Simulation summary

The (001) face of guanajuatite (bismuth selenide) (17.1 Å thin film) was studied in DFT (PBE), where its surface formation energy equals 0.21 J/m^2.
The (100) face of wurtzite-derived zinc silicon nitride (10.5 Å thin film) was studied in PET-OMat-S (machine-learned potential), where its surface formation energy equals 1.85 J/m^2.
The (001) face of MgTa₂O₆ (magnesium tantalate) (P4₂/mnm) (18.5 Å thin film) was studied in DFT (PBE), where its surface formation energy equals 1.94 J/m^2.
The (100) face of WMoSi₄ (C2/m) (7.8 Å thin film) was studied in DFT (PBE) (remark: doubtful: it includes the strain energy of another functional's geometry), where its surface formation energy equals 2.41 J/m^2.
The (100) face of KLaHf₂O₆ (Imm2) (8.8 Å thin film) was studied in DFT (PBEsol) (remark: doubtful: it includes the strain energy of another functional's geometry), where its surface formation energy equals 1.38 J/m^2.
The (010) face of TiTa₃NbC₅ (Imm2) (6.7 Å thin film) was studied in DFT (PBE), where its surface formation energy equals 1.52 J/m^2.
Within DFT (PBE), the (001) face of HfZrO₄ (HZO) (P2₁/c) (5.4 Å thin film) (remark: doubtful: it includes the strain energy of another functional's geometry) is found to have a surface formation energy of 1.21 J/m^2.
The (100) surface of SrZnNF (P4/nmm) (5.5 Å film) was studied in DFT (PBE) (remark: doubtful: it includes the strain energy of another functional's geometry), where its surface formation energy equals 0.65 J/m^2.
The (001) face of tetragonal rutile tin dioxide (8.0 Å thin film) was studied in PET-MAD-S 1.6+D3(BJ) (machine-learned potential), where its surface formation energy equals 2.39 J/m^2.
Within DFT (PBEsol), the (001) face of C49 titanium disilicide (5.3 Å thin film) is found to have a surface formation energy of 1.95 J/m^2.
Within r2SCAN+D3(BJ), the (112̄0) face of NaBiSe₂ (R3m) (9.8 Å thin film) (remark: doubtful: it includes the strain energy of another functional's geometry) is found to have a surface formation energy of 0.14 J/m^2.
The (110) surface of MgLiBi (F-43m) (11.6 Å film) was studied in DFT (PBE) (remark: doubtful: the cells may differ in a second way, such as a distortion that only some of them made, so their differences needn't come from the stated change), where its surface formation energy equals 0.04 J/m^2.
The (001) face of HfNbO₄ (I4₁/a) (7.8 Å thin film) was studied in DFT (PBE), where its surface formation energy equals 0.87 J/m^2.
The (010) face of TlTaS₃ (Pnma) (6.9 Å thin film) was studied in DFT (r2SCAN), where its surface formation energy equals 0.21 J/m^2.
The (100) face of CoNiCu₂ (I4̄m2) (7.1 Å thin film) was studied in EAM (force field), where its surface formation energy equals 1.74 J/m^2.
When Pd (fcc, Fm-3m) is measured, the mean surface energy is 2.1 J/m². Within DFT (PBEsol), the (110) face of Pd (palladium) (6.8 Å thin film) is found to have a surface formation energy of 1.96 J/m^2.
Within DFT (PBE), the (100) surface of HfTiGe2Si2 (C2) (4.4 Å film) is found to have a surface formation energy of 1.25 J/m^2.
Within vdW-DF2, the (100) face of matlockite-type SrFCl (10.4 Å thin film) (remark: doubtful: it includes the strain energy of another functional's geometry) is found to have a surface formation energy of 0.67 J/m^2.
Within DFT (PBE), the (101̄1) face of NaHg₂ (P6/mmm) (10.7 Å thin film) is found to have a surface formation energy of 0.24 J/m^2.
The (010) face of orthorhombic nickel germanide (Pnma) (5.1 Å thin film) was studied in DFT (LDA), where its surface formation energy equals 1.80 J/m^2.
Within DFT (LDA), the (111) face of AuCu3-type ScIn₃ (Pm3̄m) (5.1 Å thin film) (remark: doubtful: it includes the strain energy of another functional's geometry) is found to have a surface formation energy of 0.93 J/m^2.
Within SevenNet-l3i5 (machine-learned potential), the (112̄0) face of CoMnN₂ (R3m) (6.0 Å thin film) is found to have a surface formation energy of 1.10 J/m^2.
Within PET-OMAD-S (machine-learned potential), the (10-10) surface of LiAuSn (P63/mmc) (8.2 Å film) is found to have a surface formation energy of 1.05 J/m^2.
Within DFT (LDA), the (101̄0) face of CoAg (R3̄m) (5.5 Å thin film) (remark: doubtful: it includes the strain energy of another functional's geometry) is found to have a surface formation energy of 1.66 J/m^2.
The (010) face of WMoO₄ (Cmmm) (7.0 Å thin film) was studied in DFT (PBEsol), where its surface formation energy equals 1.36 J/m^2.
Within PET-OMAD-S (machine-learned potential), the (001) face of Pb₃S₂Se (Immm) (19.0 Å thin film) is found to have a surface formation energy of 0.49 J/m^2.
The (100) face of LaIrSi₃ (I4mm) (4.3 Å thin film) was studied in DFT (PBEsol), where its surface formation energy equals 1.52 J/m^2.
The (010) face of CoP₂ (cobalt diphosphide) (P2₁/c) (5.5 Å thin film) was studied in r2SCAN+rVV10, where its surface formation energy equals 1.91 J/m^2.
The (112̄0) face of C₂Si (P3m1) (8.8 Å thin film) was studied in PW91 (remark: doubtful: it includes the strain energy of another functional's geometry), where its surface formation energy equals 2.04 J/m^2.
The (110) face of Cu₂HgZn (Pmmm) (6.4 Å thin film) was studied in PW91 (remark: doubtful: it includes the strain energy of another functional's geometry), where its surface formation energy equals 0.77 J/m^2.
The (001) face of Co₂AgCu₂ (C2/m) (4.3 Å thin film) was studied in RPBE (remark: doubtful: it includes the strain energy of another functional's geometry), where its surface formation energy equals 2.15 J/m^2.
The (001) face of W₂MoSi₆ (C222) (19.8 Å thin film) was studied in SevenNet-l3i5 (machine-learned potential), where its surface formation energy equals 1.36 J/m^2.